Compound; Space group; Case; Theory; Remark; Result
Pt-Pd-Au compound PtPd6Au; P4/mmm; Ir_Pt center, 1 in every 4 substituted; MACE-MPA-0 (machine-learned potential); -; energy of substitution 0.63 eV
Rb2P2MnS6(010) surface; P21/c; d_slab = 12.2 Å; DFT-r2SCAN; -; specific surface energy 0.15 J m⁻²
Cd2HgSeTe2; Cmc21; -; DFT-PBEsol; -; softest optical mode frequency at q = 0 (negative if unstable) 22.90 1/cm
titanium indium carbide Ti4In2C; I41/amd; Zr_Ti center (13-fold site), 1 in every 16 substituted; DFT-r2SCAN; -; energy of substitution -0.15 eV
Ti-Ir compound TiIr8; I4/mmm; (110) slab, d_slab = 23.0 Å; DFT-PBEsol; -; specific surface energy 3.15 J m⁻²
La-Ag-In-Ga compound LaAgInGa; F-43m; (110) slab, d_slab = 5.0 Å; DFT-HSE06; doubtful: the gap is so narrow that the bands may be crossed or inverted; calculated band-gap energy 0.09 eV
AgCrP2S6; P2/c; Cd substituting for Ag, 1 in 4; rVV10; not the ground state; "total magnetic moment per cell 11 Bohr magnetons; highest spin magnetic moment among all atomic sites 2.614 Bohr magnetons"
Zr2ScRhCu2Al3; Amm2; -; r²SCAN+rVV10; doubtful: the average over energy may be far from the value at the Fermi level itself, and can even change the other way; D(E) averaged from about 0.4 eV below to about 0.4 eV above EF 0.719 states/eV per atom
Ga4AlN3P2(100) surface; C2; d_slab = 15.4 Å; vdW-DF3-opt2; -; ionization energy 5.60 eV
Mg-Pd-Al compound Mg2PdAl; P63/mmc; -; DFT-PBEsol; -; formation energy -0.50 eV/atom
InAl5P2Sb4; P1; neutral O interstitial, 36-atom cell, from the pure elements; DFT-HSE06; doubtful: it includes the strain energy of another functional's geometry; formation energy -2.73 eV
TeSe2; R-3m; free-standing 2D crystal, 1-layer-thick film; r²SCAN+D3(BJ); -; electron affinity χ 5.05 eV
HfCuSi2; P4/nmm; (100) surface, 5.5 Å film; DFT-r2SCAN; -; D(E) averaged from about 0.2 eV below to about 0.2 eV above EF 0.507 states/eV per atom
RbVO3; Pbcm; (010) surface, 22.6 Å film; DFT-HSE06; -; electron affinity χ 2.90 eV
Sc2NO; C2/c; -; DFT (LDA); doubtful: it includes the strain energy of another functional's geometry; formation energy -3.14 eV/atom
yttrium iridium antimonide Y5Ir2Sb; I4/mcm; La_Y center (3-fold site), 10% La substitution; DFT-r2SCAN; -; "length of lattice vector a 7.815 Å; c-axis length 13.49 Å; ⟨d⟩ from the doped site to its 3 NNs 2.961 Å; volumetric strain based on volume per atom 1.526 %"
La8AsTe4S3; R-3m; neutral As_S center, 32-atom simulation cell; DFT (LDA); -; D(E) averaged from about 0.4 eV below to about 0.4 eV above EF 0.420 states/eV per atom
Sc2V2AsP3O16; Cm; -; PET-OMat-S (machine-learned potential); -; incompressibility 91 GPa
ordered PbSe0.75Te0.25; Cmmm; neutral Pb_i center, relative to the pure elements, supercell of 32 atoms; DFT-PBEsol; -; formation energy 2.46 eV
zirconium palladium nickel arsenide Zr3PdNi3As4; Pm; neutral Vac_As center (next to 2 Ni, 2 Pd and 3 Zr), 33-atom simulation cell; DFT (LDA); -; D(E) averaged from about 0.4 eV below to about 0.4 eV above EF 0.495 states/eV per atom
PdZrSb2; P4/nmm; (100) surface, 4.2 Å film; DFT-r2SCAN; -; "average nearest-neighbor distance 2.741 Å; slab thickness d between the centres of the outermost atoms 3.417 Å; smallest interatomic separation 2.626 Å"
Hf-Ni-Cu-Al compound Hf2Ni3CuAl2; P3m1; (11-20) slab, d_slab = 4.1 Å; DFT-HSE06; -; D(E) averaged from about 0.2 eV below to about 0.2 eV above EF 0.541 states/eV per atom
Ti8PdSi2Sb4; C2; neutral O interstitial, 30-atom cell; DFT-HSE06; -; D(E) averaged from about 0.4 eV below to about 0.4 eV above EF 0.506 states/eV per atom
Rb2HgGeSe4(100) surface; I-4; d_slab = 15.5 Å; N12-SX; -; ionization energy 5.62 eV
zirconium tin oxide ZrSnO4; I-4m2; (100) slab, d_slab = 7.9 Å; DFT-PBEsol; -; specific surface energy 1.00 J m⁻²
calcium vanadium oxide Ca3V2O8; C2/m; W_V center, 1 in every 8 substituted; MVS; -; "total magnetic moment per cell 0.991 Bohr magnetons; highest spin magnetic moment among all atomic sites 0.743 Bohr magnetons"
Ni-Zn-Sn compound Ni6ZnSn; P-6m2; Fe_Ni center (site 2 of 2), 1 in every 18 substituted; DFT-PBEsol; -; "D(E) averaged from about 0.4 eV below to about 0.4 eV above EF 1.042 states/eV per atom; spin polarization P close to the Fermi level -22.74 %; highest spin magnetic moment among all atomic sites 2.713 Bohr magnetons"
lanthanum palladium gallium germanide LaPdGa2Ge; C2; -; DFT-r2SCAN; -; "length of lattice vector a 6.034 Å; unit-cell parameter b 10.74 Å; c-axis length 4.228 Å; density 7.766 g/cm³; average nearest-neighbor distance 2.680 Å; mean bond length at the Ga site for 4-fold coordination 2.553 Å"
beryllium mercury sulfide BeHgS2; R3m; Sb_Hg center, 1 in every 13 substituted; DFT-r2SCAN; doubtful; energy of substitution 1.25 eV
Al2BP3; Imm2; (100) surface, 5.4 Å film; DFT-r2SCAN; -; electron affinity χ 5.13 eV
HfTiNbPd; P4mm; (110) surface, 11.5 Å film; DFT-r2SCAN; -; specific surface energy 2.05 J m⁻²
cadmium mercury oxide Cd2HgO3; Imm2; -; HISS+SOC; -; calculated band-gap energy 0.96 eV